- Rb3Pb2Br3Cl4 (space group Imm2, orthorhombic): r²SCAN+rVV10 electron band mass 0.36 m₀
- Au5Sb3 (space group P4/mmm): r2SCAN meta-GGA plasma energy 6.65 eV, rms band velocity at the Fermi level 10.6 ×10⁵ m/s, λ × ρ0 12.3 ×10⁻¹⁶ Ω m², min. plasma freq. 6.61 eV, maximum Drude plasma frequency 6.66 eV, ρλ along the most favorable axis 11.9 ×10⁻¹⁶ Ω m²
- BaSrMgTaO6 (space group F-43m, cubic): r2SCAN meta-GGA reflectance at a wavelength of 450 nm 9 %, reflectance at a wavelength of 550 nm 6 %, reflectance at a wavelength of 633 nm 4 %, reflectance at a wavelength of 650 nm 4 %
- BaIr2GaB (space group I4mm): r2SCAN meta-GGA electric field gradient Vzz at Ba -17.1 ×10²¹ V/m², electric field gradient asymmetry η at the barium nucleus 0.00, magnitude of CQ(Ba) 97.5 MHz, highest zero-field quadrupole resonance frequency of the Ba nuclei 48.8 MHz, electric field gradient Vzz at Ga -3.99 ×10²¹ V/m², electric field gradient asymmetry η at the gallium nucleus 0.00
- LiTe2F9 (space group P-1): r2SCAN meta-GGA convex hull distance ΔE_hull 10 meV/atom, cohesive energy (E_coh) 3.56 eV per atom, D_calc 4.35 g/cm^3, ΔEf with SOC -2.380 eV per atom
- nickel palladium antimonide (Ni2PdSb) (space group Pmmn, orthorhombic): r2SCAN meta-GGA nearest-neighbour Ni–Sb distance 2.58 Å, nearest-neighbour Ni–Pd distance 2.64 Å
- K8(H6TeO6)(P8O24)·2H2O (space group P-1, triclinic): HSE06 hybrid DFT computed band-gap energy 6.02 eV
- Bi2BrF5 (space group Immm, orthorhombic): r²SCAN shifted to the HSE06 gap+SOC lowest photon energy with direct absorption coefficient α_dir ≥ 1 μm⁻¹ 3.67 eV, computed absorption onset energy minus bandgap 0.02 eV, lowest photon energy with direct absorption coefficient α_dir ≥ 10 μm⁻¹ 3.86 eV, absorption coefficient at 589 nm from direct transitions 0.00 per μm, ideal PCE at 0.5 μm absorber thickness (direct transitions only) 0.6 %